PBEsol gives tetragonal KNaNb2O6 in No. 123 an energy relative to the composition-weighted average of KNbO3 and NaNbO3 in their Pm-3m forms of 0.976 meV per atom.

PBEsol predicts that K3NaNb4O12 in Im-3m (remark: doubtful: the cell and its end members may not have kept one structure) has an energy relative to the composition-weighted average of KNbO3 and NaNbO3 in their Pm-3m forms of 0.760 meV per atom.